Simulation summary

LC-ωPBE-D3(BJ)/SMD//B3LYP-D4 predicts that the aqueous-phase oxidation of Si(SiH3)2(OH)-GeH3 (a cluster representing SiGe) at the Si-Ge bond by the HO2⁻ ion (3 further explicit waters, etchant at 1 mol/L, multistep oxidation) (remark: this method missed its lab check) has a ΔG_RC relative to isolated reactants (T = 25 °C) of 24.7 kJ mol⁻¹, a Gibbs free energy of the intermediate (adduct) relative to the separated reactants at 25 °C of 12.0 kJ mol⁻¹, a Gibbs free energy of TS2 (Ge–O bond formation, Si–Ge and O–O bond cleavage, H transfer) relative to the separated reactants at 25 °C of 44.6 kJ mol⁻¹ and a Gibbs free energy change from the separated reactants to the product complex at 25 °C of -437.5 kJ mol⁻¹.
PBE0-D3(BJ)/SMD//B3LYP-D4 predicts that the aqueous oxidation of the Si-Si bond of SiH3-SiH3 (a cluster model of silicon) by H2SO5 (3 further explicit waters, etchant at 1 mol/L, its parts already together, one-step oxidation) (remark: this method missed its lab check) has a ΔG_RC relative to isolated reactants (T = 25 °C) of 27.8 kJ mol⁻¹, a Gibbs energy of the transition state relative to the separated reactants (2 Si-O bonds form, Si-Si breaks, O-O breaks and 2 H transfers, 25 °C) of 114.8 kJ/mol and a Gibbs free energy change from the separated reactants to the product complex at 25 °C of -458.1 kJ mol⁻¹.
ωB97M-V/C-PCM//B3LYP-D4 predicts that the aqueous cleavage of the Si-Si bond of SiH2(OH)-Si(OH)3 (a cluster model of silicon) by water (3 further explicit waters, in pure water, associative path) (remark: this method missed its lab check) has a ΔG_RC relative to isolated reactants (T = 25 °C) of 2.4 kJ mol⁻¹, a ΔG_TS1 referenced to the separate reactants (Si–O bond making and H transfer, T = 25 °C) of 98.3 kJ mol⁻¹, a G_rel of the 1st intermediate (adduct, T = 25 °C, referenced to separated reactants) of 97.3 kJ mol⁻¹, a Gibbs free energy of TS2 (Si–Si bond cleavage) relative to the separated reactants at 25 °C of 115.9 kJ mol⁻¹, a Gibbs free energy change at 25 °C from the separated reactants to the second intermediate, with the bond broken and a new group bonded to the central atom of 67.8 kJ mol⁻¹ and a Gibbs energy ΔG of transition state 3 (involving 3 hydrogen transfers) at 25 °C referenced to the reactants at infinite separation of 85.1 kJ mol⁻¹.
LC-ωPBE-D3(BJ)/SMD//B3LYP-D4 gives the aqueous Si(SiH3)2(OH)-H + OH⁻ reaction (Si-H cleavage, Si cluster model) (3 further explicit waters, etchant at 1 mol/L, associative path) (remark: this method missed its lab check) a ΔG_RC relative to isolated reactants (T = 25 °C) of -9.2 kJ mol⁻¹, a relative Gibbs energy of TS1 (Si-O formation, 25 °C, separated reactants taken as zero) of 46.7 kJ mol⁻¹, a Gibbs free energy of the intermediate (adduct) relative to the separated reactants at 25 °C of 19.4 kJ mol⁻¹, a G(TS2) − G(separated reactants) for Si–H cleavage with 2 H transfers at 25 °C of 45.5 kJ mol⁻¹ and a Gibbs free energy change from the separated reactants to the product complex at 25 °C of -76.4 kJ mol⁻¹.
PBE0-D3(BJ)/SMD//B3LYP-D4 gives the hydrolytic cleavage in water, aided by NH3, of the silicon–fluorine bond of fluorinated SiO2 modeled as a Si(OSiH3)3–F cluster (3 further explicit waters, etchant at 1 mol/L, associative path) (remark: this method missed its lab check) a ΔG_RC relative to isolated reactants (T = 25 °C) of 31.4 kJ mol⁻¹, a relative Gibbs energy of TS1 (Si-O formation, 25 °C, separated reactants taken as zero) of 51.9 kJ mol⁻¹, a G_rel of the 1st intermediate (adduct, T = 25 °C, referenced to separated reactants) of 40.4 kJ mol⁻¹, a ΔG(separated reactants → adduct Int2) at 25 °C of 15.7 kJ mol⁻¹, a Gibbs free energy of TS3 (Si-F bond cleavage) relative to the separated reactants at 25 °C of 30.0 kJ mol⁻¹ and a Gibbs free energy change from the separated reactants to the product complex at 25 °C of -3.6 kJ mol⁻¹.
ωB97M-V/C-PCM//B3LYP-D4 predicts that Mo-O bond breaking by NH3(aq) in MoO3 modeled as a MoO2(OH)-OMoO2OH cluster (3 further explicit waters, etchant at 1 mol/L, a path on which the metal first binds the new group) (remark: this method missed its lab check; includes the metal's uptake of water; the metal may hold too few waters; forms with a further bridge, which can be much lower, were left out) has a ΔG_RC relative to isolated reactants (T = 25 °C) of -48.6 kJ mol⁻¹, a ΔG_TS1 referenced to the separate reactants (Mo–N bond making and H transfer, T = 25 °C) of 14.5 kJ mol⁻¹, a free energy at 25 °C of the intermediate with the bond unbroken and a new non-aqua ligand on the metal centre, relative to the isolated reactants of -23.2 kJ mol⁻¹ and a Gibbs free energy change from the separated reactants to the product complex at 25 °C of 2.9 kJ mol⁻¹.
PBE0-D3(BJ)/SMD//B3LYP-D4 gives Si-Ge bond breaking by HF(aq) in SiGe modeled as a Si(SiH3)2(OH)-GeH3 cluster (3 further explicit waters, etchant at 1 mol/L, associative path) (remark: this method missed its lab check) a ΔG_RC relative to isolated reactants (T = 25 °C) of 15.3 kJ mol⁻¹, a G_rel of the 1st TS (Si–F formation with 2-fold H transfer, 25 °C, separated reactants as reference) of 57.6 kJ mol⁻¹, a G_rel of the 1st intermediate (adduct, T = 25 °C, referenced to separated reactants) of 53.6 kJ mol⁻¹, a Gibbs energy of the Si–Ge cleavage transition state (TS2) at 25 °C measured from the reactants at infinite separation of 78.4 kJ mol⁻¹, a Gibbs free energy change at 25 °C from the separated reactants to the second intermediate, with the bond broken and a new group bonded to the central atom of 65.3 kJ mol⁻¹ and a Gibbs free energy change from the separated reactants to the product complex at 25 °C of -48.3 kJ mol⁻¹.
ωB97M-V/SMD//B3LYP-D4 predicts that the aqueous cleavage of the Hf-N bond of Hf(NH2)3-NHHf(NH2)3 (a cluster model of a nitrogen-rich nitride of Hf) by H2O2 (keeping its O-O bond) (3 further explicit waters, etchant at 1 mol/L, a path on which the metal first binds the new group) (remark: this method missed its lab check; includes the metal's uptake of water; the metal may hold too few waters; forms with a further bridge, which can be much lower, were left out) has a ΔG_RC relative to isolated reactants (T = 25 °C) of -327.6 kJ mol⁻¹, a relative Gibbs energy of TS1 (Hf-O formation, 25 °C, separated reactants taken as zero) of -317.7 kJ mol⁻¹, a Gibbs energy change at 25 °C from the separated reactants to the first intermediate (bond uncleaved, metal bearing a new group other than water) of -405.8 kJ mol⁻¹, a G(TS2) − ΣG(isolated reactants) for the Hf–O bond-forming step at 25 °C of -377.8 kJ mol⁻¹, a ΔG of the second intermediate vs. separated reactants (bond intact, new ligand other than H2O on the metal, 25 °C) of -483.7 kJ mol⁻¹ and a Gibbs free energy change from the separated reactants to the product complex at 25 °C of -435.7 kJ mol⁻¹.